Al7BN8 (Cm), Na on B's site, an ordered alloy | DD-RSH-CAM | d_NN(Na–N) at q = +1 2.24 Å | sodium displacement from the lattice site in the +1 charge state 0.22 Å | d_NN(Na–N) at q = 0 2.21 Å | sodium displacement from the lattice site in the 0 charge state 0.16 Å | d_NN(Na–N) at q = -1 2.22 Å | sodium displacement from the lattice site in the -1 charge state 0.17 Å